DFT results

Crystal, Symmetry, Functional, Formation energy from the elements [eV atom⁻¹], lab value
Ga2Pd9Mg, "P4/mmm, #123", DFT (r2SCAN), -0.5, -
PuTc4As2, Cmmm, DFT (r2SCAN), -0.5, -
CsHSO4 (cesium hydrogen sulfate), "P2_1/m, #11", DFT (r2SCAN), -1.7, CsHSO4 (P21/c): formation enthalpy = -1158.1 kJ/mol (298 K)
RuZnBa2O6, "Fm-3m, #225", DFT (r2SCAN), -2.1, -